DFT results

Crystal  Space group  Functional  Remark  Result
Nb₃Mo₃Ge₂Si  P-62m, No. 189  SevenNet-0 (machine-learned potential)  -  stiffness matrix element C44 46.97 GPa; Poisson's ratio (Voigt–Reuss–Hill average) 0.396; polycrystalline longitudinal sound velocity 5.032 km s⁻¹; aggregate shear-wave velocity V_S 2.085 km s⁻¹; Debye temperature derived from elastic moduli 277.6 K
Cd₃ZnSe₃Te  P3m1, No. 156  Stillinger-Weber (force field)  -  stiffness matrix element C44 27.11 GPa; Poisson's ratio (Voigt–Reuss–Hill average) 0.273; polycrystalline longitudinal sound velocity 4.022 km s⁻¹; aggregate shear-wave velocity V_S 2.246 km s⁻¹; Debye temperature derived from elastic moduli 245.6 K
B2PN  R3m  PET-OMAD-S (machine-learned potential)  -  stiffness matrix element C44 177.0 GPa; Poisson's ratio (Voigt–Reuss–Hill average) 0.185; empirically estimated Vickers hardness 26.31 GPa; polycrystalline longitudinal sound velocity 11.89 km s⁻¹; aggregate shear-wave velocity V_S 7.393 km s⁻¹; Debye temperature derived from elastic moduli 1181 K
Zr₃Cd₃Cu₂  P-62m, No. 189  PET-OMAD-S (machine-learned potential)  doubtful: it relaxed to a cell whose proportions differ from the given one's by over 8%  stiffness matrix element C44 54.55 GPa; Poisson's ratio (Voigt–Reuss–Hill average) 0.338; polycrystalline longitudinal sound velocity 4.168 km s⁻¹; aggregate shear-wave velocity V_S 2.062 km s⁻¹; Debye temperature derived from elastic moduli 260.0 K
NaLaYAg  P4mm, No. 99  PET-OMat-S (machine-learned potential)  -  stiffness matrix element C44 15.66 GPa; Poisson's ratio (Voigt–Reuss–Hill average) 0.251; polycrystalline longitudinal sound velocity 2.709 km s⁻¹; aggregate shear-wave velocity V_S 1.562 km s⁻¹; Debye temperature derived from elastic moduli 165.5 K
In₅N₄Sb  I-4, No. 82  PET-OMat-S (machine-learned potential)  -  stiffness matrix element C44 53.91 GPa; Poisson's ratio (Voigt–Reuss–Hill average) 0.315; empirically estimated Vickers hardness 5.687 GPa; polycrystalline longitudinal sound velocity 4.606 km s⁻¹; aggregate shear-wave velocity V_S 2.392 km s⁻¹; Debye temperature derived from elastic moduli 298.9 K
B₇NSb₆  R3, No. 146  PET-OMat-S+D3(BJ) (machine-learned potential)  -  stiffness matrix element C44 86.88 GPa; Poisson's ratio (Voigt–Reuss–Hill average) 0.180; polycrystalline longitudinal sound velocity 6.275 km s⁻¹; aggregate shear-wave velocity V_S 3.921 km s⁻¹; Debye temperature derived from elastic moduli 514.9 K
TiRhGe  P63/mmc  PET-OMAD-S (machine-learned potential)  -  stiffness matrix element C44 19.57 GPa; Poisson's ratio (Voigt–Reuss–Hill average) 0.385; polycrystalline longitudinal sound velocity 5.218 km s⁻¹; aggregate shear-wave velocity V_S 2.255 km s⁻¹; Debye temperature derived from elastic moduli 312.4 K
zinc silicon nitride  P3m1, No. 156  MACE-MPA-0 (machine-learned potential)  -  stiffness matrix element C44 63.23 GPa; Poisson's ratio (Voigt–Reuss–Hill average) 0.276; polycrystalline longitudinal sound velocity 7.784 km s⁻¹; aggregate shear-wave velocity V_S 4.331 km s⁻¹; Debye temperature derived from elastic moduli 648.5 K
Ga₇P₂AsSb₄  R3m, No. 160  GGA-PBEsol  -  stiffness matrix element C44 31.80 GPa; Poisson's ratio (Voigt–Reuss–Hill average) 0.259; empirically estimated Vickers hardness 5.171 GPa; polycrystalline longitudinal sound velocity 4.489 km s⁻¹; aggregate shear-wave velocity V_S 2.559 km s⁻¹; Debye temperature derived from elastic moduli 288.7 K
CdZn₃O₄  R3m, No. 160  GGA-PBEsol  -  stiffness matrix element C44 21.92 GPa; Poisson's ratio (Voigt–Reuss–Hill average) 0.392; polycrystalline longitudinal sound velocity 5.296 km s⁻¹; aggregate shear-wave velocity V_S 2.230 km s⁻¹; Debye temperature derived from elastic moduli 321.6 K
Lu₂Cl₃I₃  P-6, No. 174  PET-MAD-S 1.6 (machine-learned potential)  -  stiffness matrix element C44 12.14 GPa; Poisson's ratio (Voigt–Reuss–Hill average) 0.246
Ti6In2P  P-62m  PET-OMat-S (machine-learned potential)  -  stiffness matrix element C44 63.45 GPa; Poisson's ratio (Voigt–Reuss–Hill average) 0.320; polycrystalline longitudinal sound velocity 5.407 km s⁻¹; aggregate shear-wave velocity V_S 2.780 km s⁻¹; Debye temperature derived from elastic moduli 355.0 K
Pt3In2Cu  P-3m1  PET-OMAD-S (machine-learned potential)  -  stiffness matrix element C44 59.77 GPa; Poisson's ratio (Voigt–Reuss–Hill average) 0.394; polycrystalline longitudinal sound velocity 3.763 km s⁻¹; aggregate shear-wave velocity V_S 1.574 km s⁻¹; Debye temperature derived from elastic moduli 208.9 K
Zr₆AlSn  P4/mmm, No. 123  PET-OMAD-S (machine-learned potential)  -  stiffness matrix element C44 59.84 GPa; Poisson's ratio (Voigt–Reuss–Hill average) 0.323; polycrystalline longitudinal sound velocity 4.588 km s⁻¹; aggregate shear-wave velocity V_S 2.347 km s⁻¹; Debye temperature derived from elastic moduli 284.5 K
La₂Zn₂AsSbO₂  P4mm, No. 99  GGA-PBEsol  -  stiffness matrix element C44 26.59 GPa; Poisson's ratio (Voigt–Reuss–Hill average) 0.285; polycrystalline longitudinal sound velocity 4.175 km s⁻¹; aggregate shear-wave velocity V_S 2.291 km s⁻¹; Debye temperature derived from elastic moduli 282.5 K
InSnSb  P3m1, No. 156  SevenNet-0 (machine-learned potential)  -  stiffness matrix element C44 22.74 GPa; Poisson's ratio (Voigt–Reuss–Hill average) 0.270; polycrystalline longitudinal sound velocity 2.554 km s⁻¹; aggregate shear-wave velocity V_S 1.433 km s⁻¹; Debye temperature derived from elastic moduli 152.1 K
Pd₃AgCu₂  P4/mmm, No. 123  PET-OMAD-S (machine-learned potential)  -  stiffness matrix element C44 94.70 GPa; Poisson's ratio (Voigt–Reuss–Hill average) 0.380; polycrystalline longitudinal sound velocity 4.372 km s⁻¹; aggregate shear-wave velocity V_S 1.921 km s⁻¹; Debye temperature derived from elastic moduli 268.8 K
hafnium germanate  I4₁/a, No. 88  PET-OMAD-S (machine-learned potential)  -  stiffness matrix element C44 77.75 GPa; ω_max(Γ) of the simulation cell 766.3 cm⁻¹; Poisson's ratio (Voigt–Reuss–Hill average) 0.318; polycrystalline longitudinal sound velocity 6.450 km s⁻¹; aggregate shear-wave velocity V_S 3.334 km s⁻¹; Debye temperature derived from elastic moduli 512.1 K
CaPdAuGa  R3m, No. 160  PET-OMAD-S (machine-learned potential)  -  stiffness matrix element C44 19.37 GPa; Poisson's ratio (Voigt–Reuss–Hill average) 0.312; polycrystalline longitudinal sound velocity 3.247 km s⁻¹; aggregate shear-wave velocity V_S 1.698 km s⁻¹; Debye temperature derived from elastic moduli 207.8 K
Fe₂Ni₃Pd  P4/mmm, No. 123  EAM (force field)  doubtful: it relaxed to a cell whose proportions differ from the given one's by over 8%  stiffness matrix element C44 99.40 GPa; Poisson's ratio (Voigt–Reuss–Hill average) 0.394; polycrystalline longitudinal sound velocity 4.452 km s⁻¹; aggregate shear-wave velocity V_S 1.859 km s⁻¹; Debye temperature derived from elastic moduli 274.3 K
MgZrPdAg  F-43m, No. 216  GGA-PBEsol  -  stiffness matrix element C44 46.07 GPa; Poisson's ratio (Voigt–Reuss–Hill average) 0.368; polycrystalline longitudinal sound velocity 4.616 km s⁻¹; aggregate shear-wave velocity V_S 2.109 km s⁻¹; Debye temperature derived from elastic moduli 271.4 K
Rh₃Cd  P6₃/mmc, No. 194  HSE  -  stiffness matrix element C44 63.41 GPa; Poisson's ratio (Voigt–Reuss–Hill average) 0.328; polycrystalline longitudinal sound velocity 5.086 km s⁻¹; aggregate shear-wave velocity V_S 2.574 km s⁻¹; Debye temperature derived from elastic moduli 349.1 K
MgZn₂Se₃  I-4m2, No. 119  PET-OMat-S (machine-learned potential)  -  stiffness matrix element C44 30.06 GPa; Poisson's ratio (Voigt–Reuss–Hill average) 0.307; polycrystalline longitudinal sound velocity 4.327 km s⁻¹; aggregate shear-wave velocity V_S 2.283 km s⁻¹; Debye temperature derived from elastic moduli 260.9 K